Simulation summary

crystal & space group & functional & remark & energy of formation [eV per atom] \\
\hline
hexagonal Al1 Cu5 & P$\bar{6}$2m, No. 189 & PBEsol & - & -0.14 \\
IrSnS & P21/c & AM05 & doubtful: it includes the strain energy of another functional's geometry & -0.45 \\